DFT results

| formula | case | functional | remark | C_Q(⁶⁷Zn) [MHz] |
|---|---|---|---|---|
| low-density a-InGaZnO4 (ρ = 5.53 g/cm³) | Zn atom (bonded to 4 O; 3.31 Å from the defect) at an O vacancy holding one H (charge +1; as H on metal; the missing O was bonded to 3 In and 1 Zn; nearest metals In at 1.8 Å, In at 2.5 Å, In at 2.8 Å, In at 2.9 Å and Zn at 3.0 Å) | HSE06 on r2SCAN geometries | such values missed their lab check; a learned potential made the glass | -26.4 |